HSE06 ΔSCF on r²SCAN+rVV10 geometries run on dehydrated a-SiO2 (strained, exposed Si sites, 1.4 free OH nm⁻²), surface Si atom (bonded to 3 O, and to F of the adsorbate; 1.5 Å below the adsorbate-free surface's top heavy atom) beside reacted F2 (split into 2 × F (on Si)), surface coverage 0.69 nm⁻² (remark: its lab check passed, but had no case like this; one small patch, and a learned potential made the glass; the surface is metastable, as it has a lower form; other products may be lower) finished: core-level Si 2p3/2 binding energy (from the vacuum level of the adsorbate-free surface, calibrated to one measured line) = 109.63 eV, core-level Si 2p3/2 binding-energy shift (relative to the substrate's own line) = 0.78 eV